crystal, case, functional, remark, result
Ce-doped antipolar orthorhombic Pbca ZrO₂ with 6.25% of the cation sites occupied by Ce, "polar-phase (001) in-plane lattice, ε∥ = -1%, this phase in its lowest-energy epitaxial orientation, single quasirandom Zr₃₀Ce₂O₆₄ supercell", r2SCAN+rVV10, -, effective coordination number of cerium 6.8; average bond distance of Ce to its bonded neighbors 2.260 Å; effective coordination number of zirconium 6.8; average bond distance of Zr to its bonded neighbors 2.146 Å; effective coordination number of oxygen 3.4; average bond distance of O to its bonded neighbors 2.149 Å
monoclinic (P21/c) HfO2 with Ce on 6.25% of the cation sites, "clamped to the polar phase's (111) plane at +1% biaxial strain, in its own lowest orientation, one quasi-random Hf30Ce2O64 cell", r2SCAN+rVV10, the monoclinic phase is strongly distorted, effective coordination number of cerium 6.3; average bond distance of Ce to its bonded neighbors 2.262 Å; effective coordination number of hafnium 6.1; average bond distance of Hf to its bonded neighbors 2.112 Å; effective coordination number of oxygen 3.1; average bond distance of O to its bonded neighbors 2.121 Å